When rhombohedral strontium uranate is calculated with MACE-MPA-0 (machine-learned potential), the volume is 14.1 Å³ per atom. We ran r2SCAN meta-GGA on B20 cobalt monosilicide and found that its longitudinal speed of sound in a polycrystal is 7.840 km/s, its transverse speed of sound in a polycrystal is 4.404 km/s and its elastic Debye temperature is 665.8 K. Experimentally, it has a Debye temperature of 510 K (calorimetric).